r2SCAN+rVV10 run on Br/Si(100)-(2×1) with Br-Si-Si-Br dimers, etch step (*Si)2(*SiBr)SiBr + HF(g) → (*Si)2SiBrF + *SiHBr (HF breaking the Si-Si dimer bond), 1.18 nm² cell finished: Si-F distance at the transition state (a bond that the reaction forms) = 1.81 Å, Si-H distance at the transition state (a bond that the reaction forms) = 1.84 Å, scissile F–H bond length in the transition structure = 1.13 Å, scissile Si–Si bond length in the transition-state geometry = 2.84 Å, lower bound for the imaginary wavenumber at the transition state = 1000 cm-1
r2SCAN on HSE06 geometries run on low quartz (SiO2), B on the Si site adjacent to the Li interstitial (B_{Si}–Li_{i}), charge -1, spin 1/2, about C1 symmetry, nucleus: O with 2 Si at 1.59 to 1.66 Å, 1.66 Å from the atom with the most spin (remark: this charge is never the stable one; in a test radical the isotropic part was over 25% off the all-electron value) finished: isotropic ¹⁷O HFCC = -26.9 MHz, ¹⁷O dipolar hyperfine coupling T (A∥ = a_iso + 2T) = -3.26 MHz